{"formula": "Rh2ZnAl", "sg": "Fm-3m", "xc": "r2SCAN", "mean density of states in a window of roughly ±0.2 eV centred on EF [states/eV per atom]": 0.265, "Fermi-surface average of vF [10⁵ m/s]": 8.209}
{"formula": "rhombohedral GeSi8C", "sg": "R3m, rhombohedral", "case": "biaxially strained by +1.5% in the (10-10) plane", "xc": "PBEsol", "mean density of states in a window of roughly ±0.2 eV centred on EF [states/eV per atom]": 0.088, "E_strain [meV per atom]": 5.184, "average in-plane normal stress (+ tensile, − compressive) [GPa]": 2.987}